AlN [P63mc], ordered alloy with Sc on 1 of 4 Al sites, wurtzite structure, neutral Al3ScN4 cell of symmetry P3m1, Sc fills whole (0001) planes, in shear on (10-10) along [-12-10], other stresses relaxed | PBEsol | true shear stress τ at γ = 19.3% 11.9 GPa | true shear stress τ at γ = 21% 11.8 GPa | true shear stress τ at γ = 21.9% 11.6 GPa | true shear stress τ at γ = 22.8% 11.3 GPa | true shear stress τ at γ = 24.5% 10.5 GPa
HfO2/SiO2/Si(001) structure with nitridation of the SiO2 layer, Si dangling bond (backed by two Si and one O) (charge 0; spin moment 1 μB; 0.4 Å into the Si from the Si/SiO2 interface at the channel's upper face; nearest its centre are Si at 0.0 Å, O at 1.7 Å and Si at 2.3 Å) in a stack | PBEsol on HSE06 geometries (remark: atoms' shifts narrowly missed their lab check; one small model of the interface) | change in initial-state Si 2p binding energy caused by the defect at one atom 3.7 Å from its centre 0.02 eV | change in initial-state Si 2p binding energy caused by the defect at one atom 3.8 Å from its centre 0.00 eV | change in initial-state O 1s binding energy caused by the defect at one atom 3.9 Å from its centre 0.00 eV | change in initial-state Si 2p binding energy caused by the defect at one atom 3.9 Å from its centre -0.01 eV | mean initial-state Si 2p core-level shift (CLS) in binding energy due to the defect for 2 atoms at 4.0 Å from its centre 0.01 eV | change in initial-state O 1s binding energy caused by the defect at one atom 4.0 Å from its centre 0.01 eV
amorphous Al2O3 on amorphous InGa3Zn2O8, In atom (bonded to 5 O at 2.10 to 2.20 Å; 6.7 Å into the amorphous InGa3Zn2O8 from the interface) in a stack | HSE06 (remark: one small model of the interface) | ground-state intrinsic atomic orbital charge q_IAO of In 1.27 e
N on O's site in amorphous In-Zn oxide (In:Zn = 1:2), at an O site originally bonded to Zn at 1.88 Å, Zn at 1.92 Å, Zn at 1.94 Å, Zn at 2.12 Å | DD-PBE0 (remark: a learned potential made the glass; not checked against measurements, and a related check on crystals missed; a single hole may be bound too weakly; one site in one model) | (+/0) defect level below the bottom of the conduction band 0.86 eV | (0/-) defect level below the bottom of the conduction band 0.55 eV | (+/0) defect level above the top of the valence band 1.81 eV | (0/-) defect level above the top of the valence band 2.12 eV
O_i in a-In-Ga-Zn-O (In:Ga:Zn = 5:1:6), at a site where it rests at charge 0 as a peroxide ion, with O bonded to Ga at 1.88 Å, In at 2.37 Å, and O bonded to Zn at 2.01 Å, Zn at 2.12 Å, In at 2.36 Å | HISS (remark: a learned potential made the glass; not checked against measurements, and a related check on crystals missed; a single hole may be bound too weakly; one site in one model; includes a lasting rearrangement of the glass) | effective two-electron correlation energy (U_eff) 0.29 eV
Al–Xe pair (neutral atoms, isolated), lowest electronic state found | scalar-relativistic r2SCAN | splitting between the two lowest-energy electron configurations found (R = 3.5 Å) 0.34 eV
single Li atom on unsupported pristine trigonal-prismatic (1H) monolayer MoS2 at 2% equibiaxial tensile strain, where it lands | r2SCAN+rVV10 | Bader charge on the Li atom 0.91 e | d_min(Li–S) 2.40 Å | d_min(Li–Mo) 3.00 Å
amorphous Si3N4 with 4.3 NH2 and 4.3 NH per nm², reaction N-H* + SiMe3(NMe2) → N-SiMe3* + HNMe2 (first ligand exchange), 1.16 nm² cell | ωB97M-V//r2SCAN+rVV10 (remark: not checked against measurements; one patch of a glass that a learned potential made) | energy of adsorption before reaction, with negative values for bound states -0.74 eV | reaction energy for the lowest-energy site found, between separated reactants and separated products -0.63 eV
hydroxylated monoclinic HfO2(-111), with 2.3 terminal OH and 2.3 bridging OH per nm², C atom (in C2H7N, which has no bond to the surface; bonded to 3 H and N; one of 2 alike) of reacted Hf(NMe2)4 (split into C6H18HfN3 (on Hf and O) and C2H7N (with H from the slab, with no bond to the surface)), coverage 0.76 per nm² | HSE06 ΔSCF on r2SCAN+rVV10 geometries (remark: not checked against measurements; other products may be lower) | ΔEB(C 1s) vs. C bonded to 3 H and 1 N in Hf(NMe2)4(g) -0.08 eV
SiO2 (amorphous, Si-CH3 coverage 4.1 nm⁻²), intact adsorbed 1,2,4-triazole, coverage 0.69 per nm² | r2SCAN on r2SCAN+rVV10 geometries (remark: one small patch, and a learned potential made the glass) | vacuum level (VL) shift due to the adsorbate, referenced to the adsorbate-free surface 0.24 eV
the aqueous cleavage of the Si-Si bond of Si(OSiH3)2(SiH3)-SiH3 (a cluster model of silicon under its native oxide) by OH⁻, 3 further explicit waters, etchant at 1 mol/L, associative path | PBE0-D3(BJ)/SMD//B3LYP-D4 (remark: this method missed its lab check; the change with temperature is unreliable; rough, as its top isn't a saddle) | lg(k/s⁻¹) per bond from Eyring theory at 80 °C and c(etchant) = 1 mol/L 5.3
H-covered Si(001)-2×1, reaction GeCl2(g) + H* → GeHCl2* (insertion in a surface bond) at a surface Ge atom next to Ge, 2.36 nm² cell | r2SCAN+rVV10 (remark: not checked against measurements) | energy change on reactant adsorption (adsorbed minus separated) -0.66 eV | energy change on forming the product from the separated reactants -1.14 eV
(111) surface of iridium with 25% of its fcc hollows occupied by oxygen in a 2×2 superstructure, C atom (in C4H10AlO; bonded to 3 H and C; C-C 1.51 Å) of reacted AlMe2(OiPr) (split into C4H10AlO (on Ir and O) and CH3 (on O)), coverage 0.98 per nm² | r2SCAN ΔSCF on r2SCAN+rVV10 geometries (remark: its lab check passed, but had no case like this; other products may be lower) | binding energy Eb of the carbon 1s level with respect to the Fermi energy after calibration to one experimental line 283.92 eV
wurtzite AlN co-doped with Mg (8.33% of cation sites) and Zr (8.33% of cation sites), stress-free, one quasi-random Al40Mg4Zr4N48 cell, uniform polarization reversal through the layered hexagonal structure | LDA (remark: the same calculation in r2SCAN+rVV10 missed its lab check; real films switch at far lower fields) | intrinsic Ec from the steepest slope of the path (forward) 18.3 MV/cm | theoretical intrinsic coercivity from the steepest slope of the polarization-reversal path, backward 17.4 MV/cm
the gas-phase dissociation HfCl3(NC4H8) → HfCl2(NC4H8) + Cl, ligand: pyrrolidino | PBE0-D3(BJ)//ωB97X-D3(BJ) (remark: not checked against measurements) | bond dissociation energy (BDE) at 0 K 5.26 eV
amorphous gallium-zinc oxide (1:5 Ga:Zn), Zn atom (bonded to 4 O; 3.98 Å from the defect) at an O vacancy holding one H (charge +1; as H on metal; the missing O was bonded to 2 Ga and 1 Zn; nearest metals Ga at 1.7 Å, Zn at 1.8 Å, Ga at 3.0 Å, Zn at 3.5 Å and Zn at 3.5 Å) | LAK on r2SCAN geometries (remark: such values missed their lab check; a learned potential made the glass; includes a lasting rearrangement of the glass) | QCC C_Q for Zn-67 25.6 MHz